Simulation summary

| Compound | System | Method | Remark | Result |
|---|---|---|---|---|
| the reaction MoOF4* → MoOF3* + F* on Mo(110) precovered with 10.7 F per nm² | 1.12 nm² cell | optB88-vdW//rev-vdW-DF2 | the same calculation in rev-vdW-DF2 missed its lab check on clean surfaces' barriers; the layer has a lower arrangement that the search missed; the layer rearranges into a higher form than its reference, and a lower one may exist | apparent activation energy relative to the gas-phase reactant -2.24 eV; transition-state destabilisation relative to the clean surface, both energies referenced to the gas (positive = less stable) 1.30 eV |
| elementary step CH3CH2OH* ⟶ CH3CHOH* + H* on a Ru(0001) surface precovered with 2,3-dimethylbutadiene at 1.3 nm⁻² | 1.59 nm² cell, dmbd: 2,3-dimethylbutadiene | r2SCAN+rVV10//rev-vdW-DF2 | the same calculation in rev-vdW-DF2 missed its lab check on clean surfaces' barriers; any barrier to entering the layer is left out | apparent activation energy relative to the gas-phase reactant -0.14 eV |
| reaction Ir(cod)(Cp)* → Ir(cyclo[CCH2CH2CHCHCH2CH2CH])(Cp)* + H* on Ir(211) precovered with 1.6 (Cp) per nm² | 1.82 nm² cell, cod: 1,5-cyclooctadiene | rev-vdW-DF2 | this method missed its lab check on clean surfaces' barriers; the barrier may be far too high, as the path may not begin at the reactant's lowest pose; any barrier to entering the layer is left out | apparent activation energy relative to the gas-phase reactant -2.24 eV |